First-principles data

Ba2S in P-3m1 was studied in r2SCAN meta-GGA, where its formation energy equals -1.5 eV per atom.
TaIr7 in Fm-3m was studied in r2SCAN meta-GGA, where its formation energy equals -0.3 eV per atom.
Within rev-vdW-DF2, Ga2S3 in R-3m is found to have a formation energy of -0.6 eV per atom. Experiment gives Ga2S3 (Cc) a formation enthalpy of -122.8 kcal/mol (298 K).
Within GGA-PBEsol, ScZr2Cu2 in I4/mmm is found to have a formation energy of -0.2 eV per atom.
BeAl2Ge2O8 in I41/acd was studied in r2SCAN meta-GGA, where its formation energy equals -2.6 eV per atom.
Within GGA-PBEsol, LuTi2N2 in Immm is found to have a formation energy of -1.6 eV per atom.
Within HSE06 hybrid DFT, NiAs2O6 in P4_2/mnm is found to have a formation energy of -1.2 eV per atom.
Within HSEsol, Tl2Sn2O7 in Fd-3m is found to have a formation energy of -1.2 eV per atom.
SnIrBr5 in P2_1/c (non-spin-polarized) was studied in r2SCAN meta-GGA, where its formation energy equals -0.6 eV per atom.
Within r2SCANh, Al4Si3O12 in Cmcm is found to have a formation energy of -3.1 eV per atom.
Ta5Fe5Ru5Ga3Al2 in P4/nmm was studied in r2SCAN meta-GGA, where its formation energy equals -0.5 eV per atom.
MgO in Fm-3m was studied in r2SCAN meta-GGA, where its formation energy equals -3.0 eV per atom. Measurements on it find a formation enthalpy of -143.84 kcal/mol, or -3.1188 eV/atom (fcc, 298 K).